Compound, Space group, System, expt., Theory, Remark, Result
Sn1 Ti3, Pm-3m, "(001) biaxial strain, ε = +1.6%", unstrained Sn1 Ti3 (P63/mmc): density 6 g/cm³, r2SCAN, -, mass per unit volume 6.040 g/cc; mean nearest-neighbour distance 2.924 Å; shortest Sn–X distance (X in the first shell) 2.924 Å; longest Sn–neighbour distance in the first coordination sphere 2.985 Å; out-of-plane strain ε_⊥ for the (001) orientation -2.590 %
Au2 Cl1 Cs3, Immm, -, -, PBEsol, -, hole effective mass (harmonic mean over directions) 0.768 m0; polycrystalline shear modulus in the Voigt-Reuss-Hill approximation 5.14 GPa; E_Hill 13.41 GPa; Poisson's ratio (Voigt–Reuss–Hill average) 0.304; polycrystalline longitudinal elastic wave velocity v_l 1.867 km s⁻¹
Mg1 Pb3 Sn1 Te5, R3m, -, -, SG4, -, ΔE_f -0.42 eV atom⁻¹
YInCO, P63mc, -, -, PBEsol, without LO-TO splitting, highest-frequency Γ mode without LO–TO splitting 562 cm-1
P1 Sc4 Se3, Pm-3m, "(111) biaxial strain, ε = -1%", -, PET-OMAD-S (machine-learned potential), without LO-TO splitting, highest-frequency Γ mode without LO–TO splitting 299 cm-1
SrSnS2, Cm, -, -, HSE06, -, ΔE_f -1.35 eV atom⁻¹
S2 Se4 Sn3, P-3m1, "(0001)-plane biaxial strain: +4.5%, cell clamped out of plane", -, PET-OMAD-S+D3(BJ) (machine-learned potential), doubtful: it relaxed to a cell whose proportions differ from the given one's by over 8%, lowest ω_opt(Γ) (< 0 if imaginary) 27.29 cm-1
F6 Sc1 Tl1, R-3, under an applied pressure of 10 GPa, -, LDA, without LO-TO splitting, highest-frequency Γ mode without LO–TO splitting 599 cm-1
WNb, R3, -, -, r2SCAN, -, mass per unit volume 13.35 g/cc; mean nearest-neighbour distance 2.632 Å; a-axis lattice constant 7.308 Å; lattice constant c 8.929 Å; Nb-site bond distance averaged over the first neighbor shell 2.977 Å
MoP, P-6m2, +1.5% biaxial strain in the (11-20) plane, "unstrained MoP (WC type, P-6m2): a = 3.23, c = 3.2 Å; unstrained MoP (hexagonal, P-6m2): density 7.34 g/cm³ (298 K)", r2SCAN, -, a-axis lattice constant 3.264 Å; lattice constant c 3.227 Å; mass per unit volume 7.172 g/cc; mean nearest-neighbour distance 2.467 Å; shortest P–X distance (X in the first shell) 2.467 Å; longest P–neighbour distance in the first coordination sphere 2.481 Å
As4 Ga3 In2 Sb1, Cm, lattice fixed to that of In₂Al₃As₄Sb, -, HSE06, -, calculated VBM–CBM gap 0.63 eV
Be2 S1 Se1, I-42d, -, -, GLLB-SC, doubtful, electron effective mass 0.37 m0
Cd1 S1, P6₃mc, under an applied pressure of 1.5 GPa, -, r2SCAN, -, lowest ω_opt(Γ) (< 0 if imaginary) 10.17 cm-1
Y4GaN5, Immm, on the lattice of Sc4GaN5, -, r2SCAN, without LO-TO splitting, highest-frequency Γ mode without LO–TO splitting 774 cm-1
S1 Se2 Y2, P-1, -, -, r2SCAN, -, ΔE_f -2.28 eV atom⁻¹
Sc2Mn2CoNi3, Fmmm, -, -, SevenNet-l3i5 (machine-learned potential), doubtful: it relaxed to a cell whose proportions differ from the given one's by over 8%; without LO-TO splitting, highest-frequency Γ mode without LO–TO splitting 284 cm-1
Al1 Hf2 Ti1, P4/mmm, -, -, MACE-MPA-0 (machine-learned potential), -, compression modulus 120 GPa
Ti2 Zn3 Zr1, P4/mmm, lattice fixed to that of Ti₂NbZn₃, -, r2SCAN, doubtful, 300 K lattice-scattering resistivity in the basal plane 19.05 micro-ohm cm
As2 Se4 Sn1, R-3m, -, -, rVV10, doubtful: the gap is so narrow that the bands may be crossed or inverted, calculated direct band gap 0.142 eV
In6 Sc1 Y1, P4/mmm, -, -, PBEsol, -, DOS within ~0.2 eV of E_F 0.562 states/eV per atom; polycrystalline shear modulus in the Voigt-Reuss-Hill approximation 38.80 GPa; E_Hill 97.07 GPa; C11 106.9 GPa; C12 53.33 GPa; C13 37.92 GPa
Al1 Cu2 In1 Se2 Te2, P1, -, -, r2SCAN, -, electron effective mass 0.10 m0
CsCaIrH6, F-43m, -, -, PET-OMat-S+D3(BJ) (machine-learned potential), doubtful: the cell is unstable against strain in DFT, C11 55.38 GPa; C12 21.91 GPa; C44 -24.10 GPa
Sn2Se2S, Pm, -, -, r²SCAN+rVV10, -, Se–neighbour distance averaged over the 3 closest atoms 2.764 Å; S–neighbour distance averaged over the 3 closest atoms 2.729 Å
Ge1 Si4 Sn3, R3, -, -, HSE06, doubtful: it includes the strain energy of another functional's geometry, ΔE_f 0.32 eV atom⁻¹